r2SCAN on r2SCAN+rVV10 geometries predicts that a Cl atom (in Cl4HMoO; bonded to Mo; one of 4 alike) of the adsorbed product of the step O-H* + MoOCl4 → O-MoCl4(OH)* on (101) surface of α-cristobalite SiO2 with a single-silanol density of 4.9 nm⁻² (surface coverage 0.61 nm⁻²) (remark: the product may have lower forms) has a Bader atomic charge q(Cl) in the electronic ground state of -0.44 e, a final-state Bader charge of Cl, including the core-hole charge of 0.10 e, a Bader electrons gained by the adsorbate upon core-hole creation (overestimates the charge transfer) of 0.18 and a range of initial-state Cl 2p3/2 core-level shifts among like atoms (max − min) of 0.61 eV.
r2SCAN on r2SCAN+rVV10 geometries predicts that a Cl atom (in AlCl; bonded to Al) of reacted AlCl3 (split into AlCl (on Mo) and 2 × Cl (on Mo)) on bare Mo(110) surface (surface coverage 0.89 nm⁻²) (remark: other products may be lower) has a Bader atomic charge q(Cl) in the electronic ground state of -0.81 e.
r2SCAN on r2SCAN+rVV10 geometries predicts that a Cl atom (in Cl2HSi; bonded to Si, and to Al of the surface; one of 2 alike) of reacted SiHCl3 (split into Cl2HSi (on Al and O) and Cl (on Al)) on bare α-Al2O3(0001) (coverage 0.73 per nm²) (remark: other products may be lower) has a Bader atomic charge q(Cl) in the electronic ground state of -0.77 e, a final-state Bader charge of Cl, including the core-hole charge of -0.02 e, a Bader electrons gained by the adsorbate upon core-hole creation (overestimates the charge transfer) of 0.17 and a range of initial-state Cl 2p3/2 core-level shifts among like atoms (max − min) of 0.21 eV.
r2SCAN on r2SCAN+rVV10 geometries gives a Cl atom (bonded to 3 F, and to O of the surface) of intact adsorbed ClF3 on amorphous HfO2 with 6.7 OH groups/nm² (surface coverage 0.84 nm⁻²) (remark: one small patch, and a learned potential made the glass; at best metastable, as a reacted form is lower) a Bader atomic charge q(Cl) in the electronic ground state of 1.12 e.
r2SCAN on r2SCAN+rVV10 geometries gives a Cl atom (bonded to Al) of intact adsorbed AlCl3 on bare NiSi(010), in the setting Pnma, whose b is the shortest axis (coverage 0.89 per nm²) (remark: the thin slab distorts; the surface is metastable, as it has a lower form; a charge-transfer final state, so the main line may lie higher) a final-state Bader charge of Cl, including the core-hole charge of -0.03 e and a Bader electrons gained by the adsorbate upon core-hole creation (overestimates the charge transfer) of 0.53.
r2SCAN on r2SCAN+rVV10 geometries predicts that a Cl atom (bonded to Si of the surface) of reacted AlCl3 (split into AlCl2F (with F from the slab, on F) and Cl (on Si)) on dimerized Si(100) (2×1) with a monolayer of F, one on each dimer atom (surface coverage 0.85 nm⁻²) (remark: other products may be lower) has a Bader atomic charge q(Cl) in the electronic ground state of -0.74 e, a final-state Bader charge of Cl, including the core-hole charge of -0.03 e and a Bader electrons gained by the adsorbate upon core-hole creation (overestimates the charge transfer) of 0.26.
r2SCAN on r2SCAN+rVV10 geometries gives a Cl atom (bonded to Si; one of 3 alike) of intact adsorbed Si2Cl6 on Ru(0001)-p(2×2)-O (θ = 1/4, hcp sites) (surface coverage 0.99 nm⁻²) (remark: at best metastable, as a reacted form is lower) a Bader atomic charge q(Cl) in the electronic ground state of -0.71 e, a final-state Bader charge of Cl, including the core-hole charge of -0.03 e, a Bader electrons gained by the adsorbate upon core-hole creation (overestimates the charge transfer) of 0.66 and a range of initial-state Cl 2p3/2 core-level shifts among like atoms (max − min) of 0.31 eV.
r2SCAN on r2SCAN+rVV10 geometries gives a Cl atom (in C2H6ClSi; bonded to Si, and to Ir of the surface) of reacted SiMe2Cl2 (split into C2H6ClSi (on Ir) and Cl (on Ir)) on bare Ir(111) surface (surface coverage 0.98 nm⁻²) (remark: other products may be lower) a Bader atomic charge q(Cl) in the electronic ground state of -0.62 e, a final-state Bader charge of Cl, including the core-hole charge of -0.06 e and a Bader electrons gained by the adsorbate upon core-hole creation (overestimates the charge transfer) of 0.66.